orthorhombic ZrSi(010) on orthorhombic CaZrO<sub>3</sub>(100)
functional: r2SCAN+rVV10
minimum atom–atom distance between film and substrate: 1.78 Å
dipole-induced potential shift at the interface: 1.45 eV

Hf<sub>2</sub>Si/Si(111) interface, with segregated Al
functional: r2SCAN with HSE06 band edges
remark: this method failed its lab check
electron injection barrier: 0.59 eV
hole injection barrier: 0.53 eV

cubic GaSb(100) on a cubic SrTiO<sub>3</sub>(100) substrate
functional: r2SCAN+rVV10 with HSE06 band edges
valence band offset (GaSb relative to SrTiO<sub>3</sub>): 3.46 eV
conduction band offset (GaSb relative to SrTiO<sub>3</sub>): 0.74 eV

monolayer TeO<sub>2</sub> stacked on monolayer SnS
functional: r2SCAN+rVV10
binding energy E<sub>b</sub>: 16.50 meV/Å^2
interface spacing: 3.091 Å
interface dipole (ID): -0.072 eV